Simulation summary

| Crystal | Space group | Case | experiment | Theory | Remark | Result |
|---|---|---|---|---|---|---|
| 2H-stannic sulfide | No. 164 | 2D sheet, 2 ML | SnS2 (P-3m1): ionisation energy = 6.44 eV (single crystal, 300 K, slight surface contamination, possible band bending, XPS) | PBEsol+D3(BJ) | - | ionisation energy 6.76 eV |
| Ga$_{2}$PSb | No. 122 | (110)-oriented surface, 12.3 Å slab | - | PBEsol+D3(BJ) | doubtful: the result may owe much to the strain of another method's geometry | calculated band gap 0.85 eV |
| CaPtGa$_{5}$ | No. 123 | Cd incorporated on the Ga sublattice (Cd$_{\mathrm{Ga}}$) (12-fold site), 1 out of 20 | - | r²SCAN | - | substitution energy 0.12 eV |
| silver aluminium oxide (AgAlO$_{2}$) | - | (100)-oriented slab, thickness: approx. 11 Å | - | PBEsol | - | calculated band gap 0.55 eV |
| MnPd$_{6}$Bi | No. 123 | neutral missing Pd atom (v$_{\mathrm{Pd}}$) (next to 4 Bi and 8 Pd), 32 atoms per supercell, pure elements as reference | - | r2SCAN+rVV10 | doubtful: it includes the strain energy of another functional's geometry | defect formation enthalpy ΔH$_{f}$ 0.78 eV |
| Y$_{2}$IrNi$_{3}$Ga$_{4}$ | No. 115 | neutral Ga on the Y site (Ga$_{\mathrm{Y}}$), 30 atoms per supercell, pure elements as reference | - | AM05 | doubtful: it includes the strain energy of another functional's geometry | defect formation enthalpy ΔH$_{f}$ 2.92 eV |
| Mg$_{2}$Cd$_{2}$S$_{3}$Te | No. 65 | neutral missing S atom (v$_{\mathrm{S}}$) (next to 4 Cd and 2 Mg), cell size N$_{atoms}$ = 32 | - | HSE06 | doubtful: the average over energy may be far from the value at the Fermi level itself, and can even change the other way | density of states within about 0.4 eV of the Fermi energy 0.012 states/eV per atom |
| Ag2TeCl6 | R-3 | sheet, 2 layers | - | LDA | - | electron affinity (EA) 4.80 eV |
| Hf$_{3}$Zr$_{2}$V$_{3}$N$_{8}$ | No. 160 | - | - | optB88-vdW | doubtful: the cell's symmetry or starting geometry may have kept it from a lower structure | density of states within about 0.4 eV of the Fermi energy 0.553 states/eV per atom |
| TiRuIrSn | No. 119 | neutral Ir on the Ru site (Ir$_{\mathrm{Ru}}$), 32 atoms per supercell, pure elements as reference | - | PBEsol | - | defect formation enthalpy ΔH$_{f}$ -0.15 eV |
| MgPb$_{2}$Se$_{3}$ | No. 164 | Te incorporated on the Se sublattice (Te$_{\mathrm{Se}}$) (next to 6 Pb), 1 out of 12 | - | HSE06 | doubtful: it includes the strain energy of another functional's geometry | substitution energy 0.57 eV |
| Sr2AuAl | R3m | (11-20) surface, 9.0 Å film | - | HSE06 | - | calculated band gap 0.00 eV |